Calculated properties

- ordered PbS0.5Te0.5(11-20) surface (space group R3m), 12.8 Å thick: HISS (remark: doubtful: it includes the strain energy of another functional's geometry) surface energy per unit area 0.24 J m-2
- Zr5Pb3Sn (space group P63/mcm), aluminum replacing tin, 1 of 4 replaced: PBEsol density of states within about 0.4 eV of the Fermi energy 0.623 states/eV per atom
- K4Na2AsBi (space group P-6m2), tin replacing bismuth, 1 of 4 replaced: PBEsol substitutional energy 1.30 eV
- PtIn4(101) surface (space group P4/nbm), 8.5 Å thick: WC density of states within about 0.2 eV of the Fermi energy 0.501 states/eV per atom
- MoMnGaC (space group P-3m1): r2SCAN density of states within about 0.4 eV of the Fermi energy 0.412 states/eV per atom, spin polarization P close to the Fermi level -23.02 %, largest single-site spin moment (m_max) 2.459 Bohr magnetons
- CoPtCu2 (space group I4/mmm): MS-B86bl (remark: doubtful: it includes the strain energy of another functional's geometry) ΔHf -0.04 eV/atom
- YScSe2(10-10) surface (space group P-3m1), 9.9 Å thick: r2SCAN+SOC (remark: doubtful) density of states within about 0.2 eV of the Fermi energy 0.664 states/eV per atom
- BaZnTiSe4 (space group P4/nbm): HSE06 theoretical direct band gap 3.065 eV